Simulation summary

When Ga at the fcc Al Σ5 (210)[001] symmetric tilt GB (most stable interstitial site, one solute atom per 0.89 nm²) is calculated with DFT-r2SCAN (remark: this method missed its lab check), the segregation energy relative to a substitutional site in bulk Al (negative = favorable segregation) is -0.04 eV.